r2SCAN on HSE06 geometries run on gallium nitride (GaN), interstitial iridium, charge 0, spin 1/2, about Cs symmetry, nucleus: N with 3 Ga at 1.88 to 2.02 Å and 1 Ir at 1.99 Å, 1.99 Å from the atom with the most spin, mean of 2 alike finished: ¹⁴N quadrupole coupling constant e²qQ/h = -1.02 MHz, local spin population from Voronoi analysis = 0.199 electrons
r2SCAN meta-GGA run on nickel at the (11-23)[1-100] symmetric tilt grain boundary in hcp ruthenium, 0.83 nm² per solute atom (remark: not checked against measurements; the host has moments that may be an artifact) finished: surface segregation energy from a substitutional site in bulk Ru, solute left at its as-cleaved site (negative if bound) = -0.80 eV
r2SCAN+rVV10//rev-vdW-DF2 run on the sublimation 1/2 Yb2(dme)2(C3HF6O)6(s) → YbC13F18H13O5(g) (C3HF6O has SMILES [O-]C(C(F)(F)F)C(F)(F)F), molecular crystal, space group P21/c, 2 formula units per primitive cell, an ordered model of a disordered crystal (remark: the same calculation in rev-vdW-DF2 missed its lab check on differences between like compounds) finished: E_sub (no ZPE or thermal corrections) = 215.7 kJ/mol, ΔH_sub(298 K) estimated as ΔE_static − 2RT = 210.8 kJ/mol
RPBE//rev-vdW-DF2 run on CH2CH2OH adsorbed on (110)-oriented molybdenum after prior adsorption of 2.3 C₅H₅ groups per nm², surface cell area 1.75 nm² (remark: the same calculation in rev-vdW-DF2 missed its lab check on clean surfaces; the clean surface was searched harder than the layer; the clean surface's cell may differ in width) finished: change in adsorbate binding energy from the clean surface (positive = weakened, negative = strengthened) = 0.68 eV
rev-vdW-DF2 run on amorphous InGaZnO4 with a surface OH density of 6.9 nm⁻², band of the bend of OH bonded to Ga and In (the lower in wavenumber of 2 such; one mode per cell) at the reacting site after the step O-SiH2(NHtBu)* + H2O → O-SiH2(OH)* + tBuNH2 (earlier: SiH2(NHtBu)2 binds at O-H and loses NHtBu as tBuNH2), cell area 1.2 nm² (remark: not checked against measurements; one small patch, and a learned potential made the glass; the product may have lower forms) finished: per-cell infrared absorption intensity for light polarized normal to the surface = 4.7 km/mol
r2SCAN meta-GGA run on intergranular diffusion of Br along the Σ5 (310)[001] symmetrical tilt boundary in fcc Rh (remark: this method missed its lab check) finished: segregation energy referenced to the solute's lowest-energy site in bulk Rh (negative values favor segregation) = -1.57 eV
harmonic transition-state theory on RPBE//rev-vdW-DF2 run on the reaction NH3* → NH2* + H* on Al/Cu-terminated η2-CuAl(001) (axes b < c < a) finished: lg(k_fwd/s⁻¹) at 200 °C = 3.4, lg(k_fwd/s⁻¹) at 300 °C = 5.0, lg(k_fwd/s⁻¹) at 400 °C = 6.1, log10 of the backward rate constant in site⁻¹ s⁻¹ at 300 °C and unit coverages = 2.4, common logarithm of the reaction probability per molecule striking the surface from the gas at 300 °C = -4.7
r2SCAN+rVV10 run on amorphous HfO2 with a surface OH density of 6.7 nm⁻², band of the symmetric Hf-O stretch of OH bonded to two Hf (mixed with the Hf-O stretch of OH bonded to Hf; one mode per cell) at the reacting site before the step O-H* + HfCl4 → O-HfCl3* + HCl, cell area 1.2 nm² (remark: one small patch, and a learned potential made the glass; less sure, as it couples to atoms that were held) finished: contribution of the assigned motion to the band = 52 %
PBEsol on HSE06 geometries run on zinc oxide (ZnO), substitutional silver on the zinc site neighboring substitutional fluorine on the oxygen site, charge +1, spin 1/2, about Cs symmetry, nucleus: Zn with 4 O at 1.96 to 1.98 Å, 3.53 Å from the atom with the most spin finished: ⁶⁷Zn quadrupolar coupling constant CQ = 2.97 MHz, local spin population from Voronoi analysis = 0.010 electrons
HSE06 hybrid DFT run on sapphire (alumina), substitutional gallium on the aluminum site neighboring substitutional yttrium on the aluminum site, most stable configuration of each charge state (remark: not checked against measurements) finished: lowest eigenvalue of the elastic dipole tensor in charge state 0 (positive for lattice expansion) = 18.5 eV, intermediate eigenvalue of the elastic dipole tensor in charge state 0 (positive for lattice expansion) = 30.2 eV, maximum eigenvalue of the elastic dipole tensor Pij for q = 0 (positive = expansive) = 30.2 eV
optB88-vdW//rev-vdW-DF2 run on *AlH(CH3)2 + *RuF5 → *AlH(CH3)2F + *RuF4 on the mixed Al/Ru-terminated RuAl(110) surface (remark: the same calculation in rev-vdW-DF2 missed its lab check; close to its periodic image, so may depend on the cell's size; only an estimate, as no saddle converged) finished: reaction barrier referenced to the separately adsorbed reactants = 0.97 eV
r2SCAN meta-GGA run on single O atom inserted into amorphous TiB2, single cell, most stable site, neighbours Ti 1.96, 1.98, 1.99, 2.11, 2.11 Å, no ZPE (remark: not checked against measurements; the glass itself settled at a site, which makes this unsure; a most stable site has a host atom moved to another place, and a lower one may have been missed; a learned potential made the glass) finished: lowest site solution energy per atom referenced to gaseous O2 in its triplet state = -4.23 eV
r2SCAN+rVV10 run on pristine TiN (100) facet, N atom (in C6H14N; bonded to 2 C, and to Ti of the surface) of the adsorbed product of the step SiH3* → SiH2* + H* (earlier: SiH3(NiPr2) dissociates at its bond to NiPr2), adsorbate coverage of 0.86 per nm² (remark: the product may have lower forms) finished: N-C bond distance = 1.47 angstrom, bond length between adsorbate N and surface Ti = 1.94 angstrom, vertical distance above the highest heavy atom of the adsorbate-free surface = 2.2 angstrom
r2SCAN + one-dimensional multiphonon theory with HSE06 coupling run on 4H-silicon carbide, substitutional oxygen on the carbon site neighboring a carbon vacancy, C(h) and C(k) sites, total magnetization 1 μ_B (q = +1) and 0 μ_B (q = 0) (remark: from an extrapolated curve; other routes probably dominate; such values missed their lab check badly, and real capture can be far faster) finished: direct MPE electron capture cross section at room temperature (initial charge +1) = 5.6e-18 cm², hole-capture cross section of the 0 charge state at room temperature, direct multiphonon process = 5.1e-18 cm²
r2SCAN+rVV10 run on 1T-HfS2-monolayer-supported Mg4 cluster, putative global minimum, unreacted with the surface (remark: this method missed its lab check) finished: per-atom dissociation energy of the supported cluster into isolated adatoms = -0.13 eV, E_(N−1) + E1 − EN (adsorbed clusters and isolated adatom) = -0.09 eV, formation energy per metal atom (reference: bulk metal) = 0.43 eV, binding energy per atom relative to free atoms (positive = bound) = 1.39 eV, dissociation energy into adsorbed 2-atom and 2-atom clusters = 0.15 eV
r2SCAN+rVV10 run on a-MgSiO3, reaction Si-O + HBr → Si-Br + H-O of one molecule with one Si-O bond, product end of the path, representative 1.62 Å Si–O bond, Si with 4 O, departing O with 1 Si and 2 Mg at 100° and 141° to the bond (remark: a learned potential made the glass; other bonds change too; the molecule falls apart with no barrier; the attacked bond doesn't fully break) finished: distance between the attacked Si and the leaving O = 1.73 angstrom, Si–Br_mol distance at the attacked Si = 2.88 angstrom, separation of the migrating hydrogen from the molecule-derived bromine = 2.57 angstrom, distance of the transferred hydrogen atom from the leaving oxygen atom = 0.97 angstrom
LAK on r2SCAN geometries run on amorphous In-Ga-Zn-O (In:Ga:Zn = 1:1:4), O atom (bonded to 2 In and 2 Zn; 3.45 Å from the defect) at an O vacancy holding one H (charge +1; as H on metal; the missing O was bonded to 1 In and 3 Zn; nearest metals Zn at 1.8 Å, Zn at 1.8 Å, Zn at 2.0 Å, In at 2.4 Å and Ga at 3.6 Å) (remark: such values missed their lab check; a learned potential made the glass; the sign means little, as η is near 1) finished: C_Q(¹⁷O) = -2.54 MHz
HSE06 on r2SCAN geometries run on amorphous Ga-Zn oxide (Ga:Zn = 5:1), O atom (bonded to 2 Ga and 1 Zn; 3.47 Å from the defect) at an O vacancy holding two H (charge 0; as two H on metals; the missing O was bonded to 2 Ga and 1 Zn; nearest metals Ga at 1.7 Å, Ga at 1.9 Å, Zn at 2.0 Å, Ga at 3.0 Å and Ga at 3.2 Å) (remark: such values missed their lab check; a learned potential made the glass) finished: C_Q(¹⁷O) = -5.70 MHz
binary-encounter-Bethe (BEB) theory on Hartree-Fock orbitals with an ωB97M-V threshold run on gaseous SeO, name: selenium monoxide (remark: this method missed its lab check) finished: peak electron-impact TICS = 5.03 Å²
RPBE on r2SCAN+rVV10 geometries run on short-circuited NbN(001)/Hf0.5Zr0.5O2(001)/NbN(001) heterostructure with Hf0.5Zr0.5O2 in the polar orthorhombic phase (Pca2_1), single-domain ordered-alloy slab with 8 cation planes, rock-salt-structured NbN strained to match it, abrupt contacts, P = 0 for cubic fluorite (remark: the same calculation in HSE06 missed its lab check; the electrode is strained by up to 6.6%; the film became distorted at an interface) finished: electron barrier Φe at the interface with negative bound polarization charge = 2.11 eV, electron barrier Φe at the interface with positive bound polarization charge = 1.00 eV, hole SBH at the interface on the tail side of the polarization vector = 2.04 eV
LAK on r2SCAN geometries run on amorphous indium gallium oxide with an atomic In:Ga ratio of 3:1, O atom (bonded to 2 In and 1 Ga; 3.70 Å from the defect) at interstitial H (charge -1; as a hydroxyl; nearest metals Ga at 2.4 Å, In at 2.6 Å, In at 2.7 Å, In at 2.8 Å and In at 2.9 Å) (remark: such values missed their lab check; a learned potential made the glass; metals trap two of the electrons, and in HSE06 such forms are almost never as stable as charge +1; includes a lasting rearrangement of the glass) finished: C_Q(¹⁷O) = 4.58 MHz
r2SCAN meta-GGA run on near-interfacial V_Ge center in a HfO2-on-Ge(001) stack, 4-fold Ge-coordinated site in Ge, 4.7 Å away from interface 1, where the upper Ge(001) face meets HfO2 (remark: one site in one model; the same calculation in HSE06 missed its lab check) finished: effective U for charge state +1 = 0.09 eV
r2SCAN with half a core hole run on amorphous indium gallium oxide with an atomic In:Ga ratio of 2:1, O atom (of a hydroxyl; neighbours In at 2.13 Å (which has 5 O), In at 2.14 Å (6 O); H at 0.977 Å; 0.98 Å from the defect) at interstitial H (charge +1; as a hydroxyl; nearest metals In at 2.6 Å, In at 2.8 Å, In at 2.8 Å, Ga at 3.3 Å and In at 3.6 Å), broadened by 1 eV, energy scale aligned to the experimental peak of ZnO (remark: such values missed their lab check; a learned potential made the glass) finished: O K-edge onset energy (σ = 0.25 Mb) = 532.55 eV, center of gravity of the O K-edge absorption from 528 to 548 eV = 539.90 eV, location of the 1st of 3 maxima in the O K-edge absorption cross-section = 534.0 eV, O K-edge photoabsorption peak location (no. 2 of 3) = 539.2 eV, position of the 3rd of 3 oxygen K-edge X-ray absorption peaks = 546.8 eV
HSE06 on r2SCAN geometries run on amorphous indium zinc oxide with an atomic In:Zn ratio of 1:3, O atom (bonded to 1 In and 3 Zn; 2.17 Å from the defect) at an O vacancy holding two H (charge +2; as one H on metal and a hydroxyl; the missing O was bonded to 1 In and 3 Zn; nearest metals In at 1.9 Å, Zn at 2.2 Å, Zn at 2.2 Å, Zn at 2.3 Å and In at 3.3 Å) (remark: such values missed their lab check; a learned potential made the glass) finished: C_Q(¹⁷O) = -2.09 MHz